Simulation summary

1. CdMg2S5Zn2 (space group #6): r2SCAN average volume per atom 21.9 Å³ per atom
2. FeInLa2O6 (space group #14): HSE06 calculated E_g^dir 3.51 eV, calculated density 6.90 g/cm^3, ΔE vs. competing phases 23 meV per atom
3. O4TiV (space group #12): r2SCAN+U ΔG(*OH) 0.57 eV, OER overpotential 0.97 V, ΔG_O* − ΔG_OH* 1.21 eV, distance of the descriptor ΔG(*O) − ΔG(*OH) from 1.6 eV 0.39 eV
4. O6Tl2W (space group #60): HSE06 calculated band-gap energy 2.93 eV